Calculated properties

HSE06 on r2SCAN geometries gives an H atom (neighbours Zn at 1.69 Å (which has 4 O), In at 1.85 Å (5 O); nearest O at 2.54 and 2.55 Å) at interstitial H (charge -1; as H on metal; nearest metals Zn at 1.7 Å, In at 1.8 Å, Ga at 2.9 Å, Zn at 3.0 Å and In at 3.2 Å) in non-crystalline InGaZnO4 (remark: such values missed their lab check, which had only other elements; a learned potential made the glass; usually not the lowest form at this charge; includes a lasting rearrangement of the glass) a ²H NMR quadrupolar coupling parameter C_Q of 0.077 MHz and an EFG asymmetry parameter η of 0.14.